formula; space group; case; theory; computed band gap [eV]; experiment
Ge4PbC3; P3m1; -; HSE06; 0.00; -
Sr2GaO3H; I4mm; -; DD-r2SCANH; 5.78; -
Ta2WSnSe8; P3m1; -; rSCAN; 0.00; -
IrAgCs2Cl6; P-3m1; -; GW (G0W0@HSE06); 4.73; -
Fe6ZnGe; P4/mmm; -1.6% biaxial strain in the (001) plane; OFR2; 0.00; -
Mo4W3Ta; Pmmm; +1.5% biaxial strain in the (100) plane, other dimensions held; HSE06; 0.00; -
HfGe3Zr4N2; Fmmm; -; HSE03; 0.00; -
MoScB2; Amm2; -; HSE06; 0.00; -
AgCa3Sr; Pm-3m; -; BEEF-vdW; 0.00; -
In2NP; P3m1; +1.5% biaxial strain in the (0001) plane; HSEsol; 0.00; -
Nb4TiTaSi4; P4/m; +1% biaxial strain in the (001) plane, other dimensions held; LDA (VWN); 0.00; -
In4AlAs2Bi3; Imm2; on the lattice of In4AlAs2Sb3; HSE06; 0.00; -
CdP2O6; P-31m; -; r2SCAN+D4; 5.03; -
AlB2N3; Cm; +1% biaxial strain in the (001) plane; HSE06; 4.02; -
S; Cmcm; -; HSE06+D3; 2.05; S (orthorhombic, Fddd): band gap = 2.6 eV
AlLuLa2O6; R-3; -; HSE12s; 6.47; -